Simulation summary

compound, space group, case, method, result
rhombohedral Y6SbO12, "R-3, #148", -, SevenNet-l3i5 (machine-learned potential), elastic constant C44 61.94 GPa; Poisson's ratio (Hill average) 0.310; longitudinal speed of sound in a polycrystal 6.523 km/s; transverse speed of sound in a polycrystal 3.422 km/s; elastic Debye temperature 472.3 K
Co3RuPd4Si4, I-42m, -, r2SCAN, net moment 0.31 μB/atom
cubic YRhCuZn, "F-43m, #216", in the YRhPdZn lattice, PBEsol, density of states within about 0.2 eV of the Fermi level 0.572 states/eV per atom; mean Fermi velocity 5.649 10⁵ m/s
orthorhombic In3AlP3N, "Pmm2, #25", -, r²SCAN+SOC, volume 21.1 Å³/atom